BaSrCl4 [P4/mmm], (101) surface, 8.2 Å film by DFT (r2SCAN) (remark: doubtful: it includes the strain energy of another functional's geometry) => specific surface energy 0.19 J m⁻²
Ni2B [I4/mcm], (101) surface, 6.5 Å film by SevenNet-0 (machine-learned potential) => specific surface energy 1.94 J m⁻²
In2GaAlP4 [P3m1, trigonal], (11-20) facet, 6.1 Å film by PET-MAD-S 1.6+D3(BJ) (machine-learned potential) => specific surface energy 0.89 J m⁻²
ZnMg$_2$Si$_2$ [P2/c], (001) surface plane, thickness t = 6.7 Å by DFT (r2SCAN) => specific surface energy 0.84 J m⁻²